First-principles data

Formula  Case  Functional  Remark  Result
amorphous Ga-Zn oxide (Ga:Zn = 5:1)  O atom (bonded to 3 Ga; 3.99 Å from the defect) (the lower in coupling of 2 such) at interstitial H (charge +1; as a hydroxyl; nearest metals Ga at 2.3 Å, Ga at 2.4 Å, Ga at 2.5 Å, Ga at 2.6 Å and Ga at 3.4 Å)  HSE06 on r2SCAN geometries  such values missed their lab check; a learned potential made the glass; includes a lasting rearrangement of the glass  nuclear quadrupole coupling constant C_Q of ¹⁷O 4.97 MHz
amorphous In-Ga-Zn-O (In:Ga:Zn = 3:2:1)  O atom (bonded to 3 In and 1 Zn; 3.93 Å from the defect) at an O vacancy with one H 2.3 Å away (charge -1; as H on metal; the missing O was bonded to 2 In and 2 Ga; the metals nearest to the vacant site are In at 1.8 Å, Ga at 2.2 Å, In at 2.4 Å, Ga at 2.4 Å and In at 2.8 Å)  LAK on r2SCAN geometries  such values missed their lab check; a learned potential made the glass; metals trap two of the electrons, and in HSE06 such forms are almost never as stable as charge +1  nuclear quadrupole coupling constant C_Q of ¹⁷O 1.45 MHz
amorphous Ga-Zn oxide (Ga:Zn = 1:1)  O atom (bonded to 1 Ga and 3 Zn; 2.95 Å from the defect) at an O vacancy holding two H (charge 0; as two H on metals; the missing O was bonded to 2 Ga and 1 Zn; nearest metals Ga at 1.8 Å, Ga at 2.1 Å, Zn at 2.1 Å, Ga at 3.5 Å and Zn at 3.7 Å)  HSE06 on r2SCAN geometries  such values missed their lab check; a learned potential made the glass  nuclear quadrupole coupling constant C_Q of ¹⁷O 3.42 MHz
amorphous In-Zn oxide (In:Zn = 5:1)  O atom (bonded to 1 In and 3 Zn; 3.04 Å from the defect) at an O vacancy (charge +2; the missing O was bonded to 2 In and 1 Zn; nearest metals Zn at 2.3 Å, In at 2.5 Å, In at 2.9 Å, Zn at 3.2 Å and In at 3.2 Å)  LAK on r2SCAN geometries  such values missed their lab check; a learned potential made the glass  nuclear quadrupole coupling constant C_Q of ¹⁷O -2.95 MHz
amorphous In-Ga-Zn-O (In:Ga:Zn = 5:1:3)  O atom (bonded to 2 In, 1 Ga and 1 Zn; 3.23 Å from the defect) at interstitial H (charge -1; as H on metal; nearest metals In at 1.8 Å, In at 1.9 Å, Zn at 2.8 Å, Ga at 2.9 Å and Zn at 3.2 Å)  HSE06 on r2SCAN geometries  such values missed their lab check; a learned potential made the glass; usually not the lowest form at this charge  nuclear quadrupole coupling constant C_Q of ¹⁷O 2.44 MHz
non-crystalline In-Zn oxide of metal composition In:Zn = 2:1  O atom (bonded to 3 In and 1 Zn; 3.53 Å from the defect) at an O vacancy (charge 0; the missing O was bonded to 3 In and 1 Zn; nearest metals In at 1.6 Å, In at 2.1 Å, In at 2.4 Å, Zn at 2.7 Å and In at 3.7 Å)  HSE06 on r2SCAN geometries  such values missed their lab check; a learned potential made the glass; it may ionize in a larger cell  nuclear quadrupole coupling constant C_Q of ¹⁷O -1.42 MHz
amorphous In-Ga-Zn-O (In:Ga:Zn = 10:1:1)  O atom (neighbours Ga at 1.82 Å (which has 4 O), In at 2.08 Å (4 O), In at 2.17 Å (5 O); 2.42 Å from the defect) at an O vacancy (charge +2; the missing O was bonded to 3 In and 1 Ga; nearest metals Ga at 2.2 Å, In at 2.3 Å, In at 2.8 Å and Ga at 3.9 Å)  LAK on r2SCAN geometries  such values missed their lab check; a learned potential made the glass; includes a lasting rearrangement of the glass  nuclear quadrupole coupling constant C_Q of ¹⁷O 5.74 MHz; quadrupole asymmetry parameter η 0.09
non-crystalline In-Ga oxide of metal composition In:Ga = 1:1  O atom (bonded to 2 In and 2 Ga at 1.90 to 2.20 Å), defect-free, quenched sample 6  HSE06 on r2SCAN geometries  such values missed their lab check; a learned potential made the glass; the sign means little, as η is near 1  nuclear quadrupole coupling constant C_Q of ¹⁷O 1.55 MHz
amorphous In-Ga-Zn-O (In:Ga:Zn = 1:1:2)  O atom (bonded to 1 In, 1 Ga and 1 Zn at 1.82 to 2.11 Å), defect-free, quenched sample 7  r2SCAN  such values missed their lab check; a learned potential made the glass  nuclear quadrupole coupling constant C_Q of ¹⁷O 4.75 MHz; quadrupole asymmetry parameter η 0.06
non-crystalline In-Ga oxide of metal composition In:Ga = 1:2  O atom (bonded to 1 In and 2 Ga; 2.90 Å from the defect) at an O vacancy holding one H (charge -1; as H on metal; the missing O was bonded to 1 In and 2 Ga; nearest metals Ga at 1.8 Å, In at 2.1 Å, Ga at 2.4 Å, In at 3.0 Å and Ga at 3.6 Å)  HSE06 on r2SCAN geometries  such values missed their lab check; a learned potential made the glass; it may ionize in a larger cell; metals trap two of the electrons, and in HSE06 such forms are almost never as stable as charge +1  nuclear quadrupole coupling constant C_Q of ¹⁷O 5.61 MHz
amorphous In-Ga-Zn-O (In:Ga:Zn = 1:2:1)  O atom (bonded to 3 Ga; 2.58 Å from the defect) at an O vacancy with two H 2.2 and 4.7 Å away (charge +2; as one H on metal and a hydroxyl; the missing O was bonded to 2 In, 1 Ga and 1 Zn; the metals nearest to the vacant site are Zn at 2.0 Å, Ga at 2.1 Å, In at 2.5 Å, In at 2.9 Å and Ga at 3.2 Å)  r2SCAN  such values missed their lab check; a learned potential made the glass  nuclear quadrupole coupling constant C_Q of ¹⁷O 5.35 MHz; quadrupole asymmetry parameter η 0.04
amorphous Ga-Zn oxide (Ga:Zn = 1:2)  O atom (bonded to 1 Ga and 3 Zn at 1.88 to 2.17 Å), defect-free, quenched sample 5  HSE06 on r2SCAN geometries  such values missed their lab check; a learned potential made the glass  nuclear quadrupole coupling constant C_Q of ¹⁷O 1.99 MHz
non-crystalline In-Ga oxide of metal composition In:Ga = 1:5  O atom (bonded to 1 In and 2 Ga; 3.08 Å from the defect) at an O vacancy with two H 4.2 and 7.2 Å away (charge +2; as one H on metal and a hydroxyl; the missing O was bonded to 3 Ga; the metals nearest to the vacant site are Ga at 1.9 Å, Ga at 2.2 Å, Ga at 2.3 Å, Ga at 3.0 Å and Ga at 3.0 Å)  HSE06 on r2SCAN geometries  such values missed their lab check; a learned potential made the glass  nuclear quadrupole coupling constant C_Q of ¹⁷O 6.92 MHz
amorphous In-Ga-Zn-O (In:Ga:Zn = 2:3:1)  O atom (bonded to 1 Ga and 2 Zn at 1.79 to 1.97 Å), defect-free, quenched sample 4  r2SCAN  such values missed their lab check; a learned potential made the glass  nuclear quadrupole coupling constant C_Q of ¹⁷O 5.50 MHz; quadrupole asymmetry parameter η 0.61
amorphous Ga-Zn oxide (Ga:Zn = 1:5)  O atom (bonded to 1 Ga and 2 Zn; 2.92 Å from the defect) at interstitial H (charge -1; as H on metal; nearest metals Zn at 1.6 Å, Zn at 1.7 Å, Ga at 3.3 Å, Zn at 3.4 Å and Zn at 3.5 Å)  HSE06 on r2SCAN geometries  such values missed their lab check; a learned potential made the glass; usually not the lowest form at this charge; includes a lasting rearrangement of the glass  nuclear quadrupole coupling constant C_Q of ¹⁷O 6.52 MHz
a-In2O3  O atom (bonded to 3 In; to 4 In without the defect; 1.62 Å from the defect) at interstitial H (charge -1; as a hydroxyl; nearest metals In at 2.6 Å, In at 2.7 Å, In at 2.7 Å, In at 2.8 Å and In at 2.9 Å)  LAK on r2SCAN geometries  such values missed their lab check; a learned potential made the glass; it may ionize in a larger cell; metals trap two of the electrons, and in HSE06 such forms are almost never as stable as charge +1; includes a lasting rearrangement of the glass  nuclear quadrupole coupling constant C_Q of ¹⁷O 3.49 MHz
amorphous InGaZnO4 of low density (4.75 g/cm³)  O atom (bonded to 3 Ga; 2.75 Å from the defect) at an O vacancy (charge 0; the missing O was bonded to 2 In and 1 Ga; nearest metals In at 1.5 Å, Ga at 1.7 Å, Zn at 2.5 Å, In at 2.7 Å and Ga at 3.0 Å)  HSE06 on r2SCAN geometries  such values missed their lab check; a learned potential made the glass; includes a lasting rearrangement of the glass  nuclear quadrupole coupling constant C_Q of ¹⁷O 5.57 MHz
non-crystalline In-Zn oxide of metal composition In:Zn = 1:3  O atom (bonded to 4 Zn; 3.71 Å from the defect) at two interstitial H from a split H2 (charge 0; as one H on metal and a hydroxyl; the metals nearest to either H are Zn at 1.6 Å, Zn at 1.7 Å, Zn at 2.5 Å, Zn at 2.5 Å and In at 2.7 Å)  HSE06 on r2SCAN geometries  such values missed their lab check; a learned potential made the glass; includes a lasting rearrangement of the glass  nuclear quadrupole coupling constant C_Q of ¹⁷O 2.45 MHz
amorphous In-Ga-Zn oxide (In:Ga:Zn = 2:1:3)  O atom (neighbours Zn at 1.96 Å (which has 4 O), Ga at 1.99 Å (5 O), Zn at 2.03 Å (4 O), Zn at 2.06 Å (4 O); 3.7 Å from the defect) at interstitial H (charge -1; as H on metal; nearest metals Zn at 1.7 Å, Zn at 1.7 Å, Zn at 2.6 Å, Zn at 2.7 Å and Zn at 3.0 Å)  LAK on r2SCAN geometries  such values missed their lab check; a learned potential made the glass; usually not the lowest form at this charge; includes a lasting rearrangement of the glass  nuclear quadrupole coupling constant C_Q of ¹⁷O 2.39 MHz; quadrupole asymmetry parameter η 0.20
amorphous In-Ga-Zn-O (In:Ga:Zn = 5:1:6)  O atom (bonded to 2 In and 2 Zn; 3.36 Å from the defect) at an O vacancy (charge 0; the missing O was bonded to 4 Zn; nearest metals Zn at 1.5 Å, Zn at 1.6 Å, Zn at 1.7 Å, Zn at 2.9 Å and Zn at 3.2 Å)  HSE06 on r2SCAN geometries  such values missed their lab check; a learned potential made the glass  nuclear quadrupole coupling constant C_Q of ¹⁷O 5.77 MHz
amorphous Ga2O3  O atom (bonded to 3 Ga at 1.86 to 1.88 Å), defect-free, quenched sample 6  HSE06 on r2SCAN geometries  such values missed their lab check; a learned potential made the glass  nuclear quadrupole coupling constant C_Q of ¹⁷O 6.92 MHz
amorphous In-Ga-Zn-O (In:Ga:Zn = 1:3:2)  O atom (bonded to 2 In and 2 Ga; 3.91 Å from the defect) at an O vacancy with one H 2.1 Å away (charge -1; as H on metal; the missing O was bonded to 1 In, 1 Ga and 1 Zn; the metals nearest to the vacant site are Zn at 1.5 Å, Ga at 1.6 Å, In at 2.4 Å, Ga at 3.1 Å and Zn at 3.3 Å)  r2SCAN  such values missed their lab check; a learned potential made the glass; the structure isn't a minimum in HSE06; metals trap two of the electrons, and in HSE06 such forms are almost never as stable as charge +1  nuclear quadrupole coupling constant C_Q of ¹⁷O 3.69 MHz; quadrupole asymmetry parameter η 0.79
amorphous In-Ga oxide (In:Ga = 2:1)  O atom (bonded to 1 In and 2 Ga; to 2 In and 2 Ga without the defect; 2.84 Å from the defect) at interstitial H (charge -1; as a hydroxyl; nearest metals Ga at 2.4 Å, In at 2.6 Å, Ga at 2.8 Å, In at 3.0 Å and In at 3.1 Å)  LAK on r2SCAN geometries  such values missed their lab check; a learned potential made the glass; metals trap two of the electrons, and in HSE06 such forms are almost never as stable as charge +1  nuclear quadrupole coupling constant C_Q of ¹⁷O 4.24 MHz
amorphous In-Ga-Zn-O (In:Ga:Zn = 1:3:6)  O atom (bonded to 2 Ga and 1 Zn at 1.79 to 1.95 Å), defect-free, quenched sample 8  HSE06 on r2SCAN geometries  such values missed their lab check; a learned potential made the glass  nuclear quadrupole coupling constant C_Q of ¹⁷O 4.18 MHz
non-crystalline In-Ga oxide of metal composition In:Ga = 3:1  O atom (bonded to 4 In; 3.22 Å from the defect) at interstitial H (charge +1; as a hydroxyl; nearest metals Ga at 2.4 Å, In at 2.6 Å, In at 2.7 Å, In at 2.8 Å and In at 3.1 Å)  HSE06 on r2SCAN geometries  such values missed their lab check; a learned potential made the glass; the sign means little, as η is near 1  nuclear quadrupole coupling constant C_Q of ¹⁷O -2.24 MHz
amorphous In-Ga-Zn-O (In:Ga:Zn = 4:1:1)  O atom (bonded to 3 In and 1 Zn; 3.42 Å from the defect) at an O vacancy (charge 0; the missing O was bonded to 4 In; nearest metals In at 1.8 Å, In at 2.1 Å, In at 2.2 Å, In at 2.8 Å and In at 3.5 Å)  LAK on r2SCAN geometries  such values missed their lab check; a learned potential made the glass; includes a lasting rearrangement of the glass  nuclear quadrupole coupling constant C_Q of ¹⁷O 1.72 MHz
amorphous In-Ga-Zn-O (In:Ga:Zn = 3:1:1)  O atom (bonded to 3 Ga; 3.03 Å from the defect) at an O vacancy holding one H (charge -1; as H on metal; the missing O was bonded to 2 In and 2 Zn; nearest metals Zn at 1.7 Å, Zn at 1.9 Å, In at 2.4 Å, Zn at 2.5 Å and Ga at 3.2 Å)  LAK on r2SCAN geometries  such values missed their lab check; a learned potential made the glass; it may ionize in a larger cell; metals trap two of the electrons, and in HSE06 such forms are almost never as stable as charge +1; includes a lasting rearrangement of the glass  nuclear quadrupole coupling constant C_Q of ¹⁷O 5.65 MHz
amorphous In-Ga-Zn-O (In:Ga:Zn = 1:4:1)  O atom (neighbours Ga at 1.79 Å (which has 4 O), Ga at 1.84 Å (4 O), Ga at 1.93 Å (5 O); 2.23 Å from the defect) at an O vacancy (charge +2; the missing O was bonded to 3 Ga; nearest metals Ga at 2.4 Å, Ga at 2.7 Å, Ga at 2.9 Å, Ga at 3.3 Å and Ga at 3.5 Å)  LAK on r2SCAN geometries  such values missed their lab check; a learned potential made the glass  nuclear quadrupole coupling constant C_Q of ¹⁷O 5.08 MHz; quadrupole asymmetry parameter η 0.38
amorphous In-Ga-Zn-O (In:Ga:Zn = 4:2:3)  O atom (bonded to 3 In and 1 Zn; 2.58 Å from the defect) at an O vacancy holding one H (charge -1; as H on metal; the missing O was bonded to 1 In, 1 Ga and 2 Zn; nearest metals Zn at 1.6 Å, Ga at 1.7 Å, Zn at 2.0 Å, In at 2.6 Å and Zn at 3.2 Å)  HSE06 on r2SCAN geometries  such values missed their lab check; a learned potential made the glass; it may ionize in a larger cell; metals trap two of the electrons, and in HSE06 such forms are almost never as stable as charge +1  nuclear quadrupole coupling constant C_Q of ¹⁷O -2.75 MHz
amorphous In-Ga-Zn-O (In:Ga:Zn = 2:1:2)  O atom (bonded to 2 In and 1 Zn at 1.90 to 2.08 Å), defect-free, quenched sample 5  r2SCAN  such values missed their lab check; a learned potential made the glass  nuclear quadrupole coupling constant C_Q of ¹⁷O 4.34 MHz; quadrupole asymmetry parameter η 0.35
non-crystalline Ga-Zn oxide of metal composition Ga:Zn = 2:1  O atom (bonded to 2 Ga and 1 Zn; 2.91 Å from the defect) at an O vacancy holding one H (charge -1; as H on metal; the missing O was bonded to 2 Ga and 2 Zn; nearest metals Ga at 1.8 Å, Zn at 2.1 Å, Zn at 2.1 Å, Ga at 2.4 Å and Ga at 3.3 Å)  r2SCAN  such values missed their lab check; a learned potential made the glass; metals trap two of the electrons; includes a lasting rearrangement of the glass  nuclear quadrupole coupling constant C_Q of ¹⁷O 5.80 MHz; quadrupole asymmetry parameter η 0.52